DFT results

aqueous half-reaction [Sn(H2PO4)(OH)3(H2O)2] + 2 e⁻ ⇌ [Sn(HPO4)(OH)2]²⁻ + 3 H2O, ligand, in any protonation state: phosphate
functional: ωB97M-V/SMD//B3LYP-D4 with 12 explicit outer waters
remark: the method's mean absolute error on like measurements is 0.19 V
standard reduction potential vs SHE: -0.16 V

gaseous V(NH2), name: amidovanadium
functional: ωB97M-V without VV10//ωB97X-D3(BJ)
dipole moment: 1.09 D

the reaction Ti(CH3CH(CH3)O)4(NH)* → Ti(CH3CH(CH3)OH)(CH3CH(CH3)O)3N* on N/Ti-terminated TiN(100)
functional: r2SCAN+rVV10//rev-vdW-DF2
remark: this method puts whole depositions too far uphill
reaction energy (each species adsorbed separately): 1.24 eV

the reaction CH2C(CH)NH2* → CH2C(C)NH2* + H* on Mo/N-terminated β-Mo2N(001)
functional: r2SCAN+rVV10//rev-vdW-DF2
remark: not checked against measurements; the program warned about an electronic state
reaction energy (each species adsorbed separately): -0.03 eV

cluster of 6 Pt atoms on Ru(0001), lowest flat-lying form
functional: r2SCAN+rVV10
shortest Pt-Pt distance within the cluster: 2.66 Å
shortest distance to a surface Ru atom: 2.57 Å
net Bader charge on the cluster: -1.62 e
net Hirshfeld spin moment on the cluster: 0.0 μB
adhesion energy against the free cluster frozen in this shape (positive if bound): 18.10 eV

gas-phase reaction BMe2(StBu) → BMe2(SH) + Me2C=CH2
functional: PBE0-D3(BJ)
remark: not checked against measurements
reaction enthalpy at 298 K: 76.0 kJ/mol
reaction entropy at 298 K and 1 bar: 182 J/(mol K)

OH-covered Cu2O(100) (5.6 bridging OH per nm²), a model for native Cu oxide, reaction C6H6N* + H2 → aniline + H* at a full inhibitor layer of aniline (bound by aniline + OH* → C6H6N* + H2O; 4.2 per nm²), 1.43 nm² cell, gas at 10 Pa
functional: transition-state theory on r2SCAN+rVV10
remark: this method missed its lab check on layers' densities and losses; a higher saddle may lie on the way; a lower path may exist
log10 of the reverse rate constant in s⁻¹ (250 °C): 2.7
log10 of the reaction probability per collision (250 °C): -17.1

Ti(NMe2)4 adsorbed on amorphous Si3N4 with 4.3 NH2 and 4.3 NH per nm², coverage 0.86 per nm², intact
functional: rev-vdW-DF2//r2SCAN+rVV10
remark: not checked against measurements; partly dissociated, with a bond stretched by over 18%; one small patch, and a learned potential made the glass; the surface is metastable, as it has a lower form; a bond of the surface opens
adsorption energy (negative if bound): -1.04 eV

Hf(OtBu)4 adsorbed on Mo(110), with half a layer of O in threefold hollows (2×1), coverage 0.55 per nm², intact
functional: r2SCAN+rVV10
remark: at best metastable, as a reacted form is lower in r2SCAN+rVV10
deformation energy of the surface: 0.58 eV
deformation energy of the adsorbate: 2.17 eV
interaction energy of the deformed adsorbate and surface: -4.42 eV
nonlocal dispersion term of the adsorption energy: -1.63 eV

a-InGaZnO4, O atom (bonded to 3 Ga; 2.81 Å from the defect) at interstitial H (charge -1; as H on metal; nearest metals Ga at 1.6 Å, Zn at 1.8 Å, Ga at 2.9 Å, In at 3.0 Å and Ga at 3.2 Å)
functional: r2SCAN
remark: such values missed their lab check; a learned potential made the glass; usually not the lowest form at this charge
quadrupole coupling C_Q of ¹⁷O: 4.33 MHz
field-gradient asymmetry η: 0.54

monoclinic Ga2O3, O vacancy defect, on the O site with 3 Ga neighbours at a mean 1.91 Å, net spin 1 μB at charge +1 and 0 μB at charge 0, in a metastable form at charge 0
functional: DD-r2SCAN
remark: one charge is never the lowest (negative U); such values missed their lab check
emission width at 0 K (electron capture at charge +1): 0.47 eV

a-HfO2 (6.7 OH/nm²), reaction InMe3 → InMe2* + Me* (InMe3 = trimethylindium), 1.19 nm² cell, gas at 10 Pa
functional: transition-state theory on r2SCAN+rVV10
remark: this method missed its lab check on sticking probabilities; one patch of a glass that a learned potential made; the product can fall back, so it assumes a further step that takes 1 s; the saddle may be that of another motion; with estimated vibrations
log10 of the net rate per site in s⁻¹, ignoring competing reactions (150 °C): -2.4
log10 of the net rate per site in s⁻¹, ignoring competing reactions (250 °C): -4.6
log10 of the net rate per site in s⁻¹, ignoring competing reactions (350 °C): -6.2
log10 of the net rate per site in s⁻¹, ignoring competing reactions (450 °C): -7.4